Calculations on FeMg$_{3}$Si$_{2}$O$_{8}$ [Pmc2$_{1}$] with r²SCAN+U, with HSE06's ε∞ yield a maximum zone-center phonon frequency with LO-TO splitting of 1068 cm^-1 and a Pekar factor 1/ε$_{∞}$ − 1/ε_0 of 0.214.
Calculations on TiCaF$_{5}$ [C2/c] with r²SCAN+U, with HSE06's ε∞ yield a maximum zone-center phonon frequency with LO-TO splitting of 709 cm^-1 and a zero-frequency birefringence of 0.279.
Calculations on TiCrLaCaO$_{6}$ [Pc] with r²SCAN, with HSE06's ε∞ yield a maximum zone-center phonon frequency with LO-TO splitting of 762 cm^-1 and a zero-frequency birefringence of 0.149.
With r²SCAN+U, with HSE06's ε∞, we obtain for VNb$_{4}$O$_{12}$ [P1] a maximum zone-center phonon frequency with LO-TO splitting of 976 cm^-1.
Calculations on NaCeMo2O8 [I-4] with r²SCAN+U, with HSE06's ε∞ yield a maximum zone-center phonon frequency with LO-TO splitting of 924 cm^-1 and a refractive index for light polarised along the slowest principal axis of 1.94.
Calculations on Sr2Fe2O5 [Ima2] with r²SCAN+U+rVV10, with HSE06's ε∞ yield a maximum zone-center phonon frequency with LO-TO splitting of 722 cm^-1.
With r²SCAN+U, with HSE06's ε∞, we obtain for VMnBiO$_{5}$ [P$\bar{1}$] a maximum zone-center phonon frequency with LO-TO splitting of 913 cm^-1 and a refractive index for light polarised along the slowest principal axis of 2.20.
Calculations on Gd$_{2}$Mo$_{3}$O$_{12}$ (gadolinium molybdate) [C2/c] with r²SCAN+U, with HSE06's ε∞ yield a maximum zone-center phonon frequency with LO-TO splitting of 966 cm^-1 and a refractive index for light polarised along the slowest principal axis of 2.00.
Calculations on YZr5O12 [P1] with r²SCAN, with HSE06's ε∞ yield a maximum zone-center phonon frequency with LO-TO splitting of 765 cm^-1.
With r²SCAN+U, with HSE06's ε∞, we obtain for β-copper tetraborate a maximum zone-center phonon frequency with LO-TO splitting of 1329 cm^-1 and a zero-frequency birefringence of 0.099.
With r²SCAN+U, with HSE06's ε∞, we obtain for SnCrSbO$_{6}$ [P4$_{2}$nm] a maximum zone-center phonon frequency with LO-TO splitting of 785 cm^-1.
With r²SCAN, with HSE06's ε∞, we obtain for NbCa$_{3}$O$_{6}$ [Cmc2$_{1}$] a maximum zone-center phonon frequency with LO-TO splitting of 845 cm^-1.